First-principles data

[r²SCAN] NiPb in P63/mmc: volume = 19 Å³/atom
[r2SCAN+U] Sr2CrRuO6 in R-3: mass per unit volume = 5.99 g/cc, signed distance to the hull of all other phases (positive above) = -60 meV/atom
[r²SCAN] NaLuP2S6 in P-1: mass per unit volume = 3.37 g/cc, signed distance to the hull of all other phases (positive above) = -26 meV/atom, cohesive energy = 4.04 eV per atom
[r²SCAN] triclinic Y2Th5O13 in P1, #1: signed distance to the hull of all other phases (positive above) = 60 meV/atom
[r²SCAN] monoclinic Fe2S3 in C2/m, #12: mass per unit volume = 3.75 g/cc, signed distance to the hull of all other phases (positive above) = 76 meV/atom, cohesive energy = 4.10 eV per atom, total density of states (TDOS) at E_F = 0.06 per eV per atom; vs lab value: Fe2S3 (phase not stated): density 4.3 g/cm³ (given as specific gravity)
[r²SCAN] Hf2TcOs in Fm-3m: theoretical electronic band gap = 0.0 eV
[r²SCAN] hexagonal UNi2Be3 in P6/mmm, #191: volume = 12 Å³/atom
[r2SCAN+rVV10] Sc2InCl5F2 in P2/m: rigidity modulus = 9 GPa, tensile modulus = 25 GPa